(10-10) Sc2Rh4ZnSn surface in No. 166, thickness t = 6.4 Å by r2SCAN -> surface energy 1.95 J/m2
AgCuO2 in P21/c, (001) surface, 12.0 Å film by HISS+SOC (remark: doubtful: it includes the strain energy of another functional's geometry) -> surface energy 1.66 J/m2
(101) Ti5RhSb2 surface in No. 140, thickness t = 4.6 Å by PET-MAD-S 1.6 (machine-learned potential) -> surface energy 1.48 J/m2
(0001) MnPt3Sb8 surface in No. 148, thickness t = 11.1 Å by MACE-MPA-0 (machine-learned potential) (remark: not the ground state) -> surface energy 0.78 J/m2
(100) silver thioaluminate surface in No. 33, thickness t = 16.4 Å by r²SCAN+D4 -> surface energy 0.66 J/m2
(010) Sr3In4Al2 surface in No. 12, thickness t = 7.3 Å by r2SCAN -> surface energy 0.79 J/m2
(10-10) Y3AuAl3Si2 surface in No. 189, thickness t = 6.0 Å by LDA (remark: doubtful: it includes the strain energy of another functional's geometry) -> surface energy 1.39 J/m2
KAg2SbSe4 in I-42m, (100) surface, 14.0 Å film by PBEsol (remark: doubtful: the cells may differ in a second way, such as a distortion that only some of them made, so their differences needn't come from the stated change) -> surface energy 0.15 J/m2